DFT results

crystal; case; functional; remark; d_min(O–F) at the defect (72-atom host supercell, 1 k-point) [Å]; average Na–F bond length (4 bonds of the defect Na, 72-site supercell, single k-point) [Å]
alpha-CaF2; (Na_Ca + O_F) complex, defect charge +2, Cs point symmetry; PBEsol at r2SCAN's lattice; "the structure may be metastable in r2SCAN; the structure changed as it relaxed"; 1.417; 2.155